compound & space group & case & functional & average distance between the defect C atom and 3 neighboring N atoms [Å] \\
\hline
beta-Si3N4 & P63/m & C on Si's site next to Ti on Si's site, charge +1, C1 symmetry & PBEsol at r²SCAN's lattice & 1.379 \\